Calculated properties

- ZrNb2Si2C5 (R3m): GGA-PBEsol density of states within about 0.2 eV of the Fermi level 0.380 states/eV per atom
- TaNbV2O10 (Amm2): r²SCAN lattice constant a 6.895 Å, lattice constant b 6.914 Å, lattice constant c 9.051 Å, density 4.123 g/cm³, mean distance to the nearest neighbour 1.765 Å
- magnesium hexafluorozirconate (No. 12): r²SCAN (remark: doubtful: the cell's symmetry or starting geometry may have kept it from a lower structure) static permittivity 5.4
- BaGeS2 (Pm): r²SCAN mean electron mass 0.64 m_e